Calculations on orthorhombic La2O3 [Pbcn] with PBE yield an energy relative to the Ia-3 structure of 64.80 meV/atom.